First-principles data

Calculations on In3SeBr7 in P3m1 with r2SCAN+rVV10 yield a D_calc of 4.99 g/cc, an energy above the convex hull of competing phases of 14 meV per atom and an atomisation energy per atom of 2.86 eV atom⁻¹.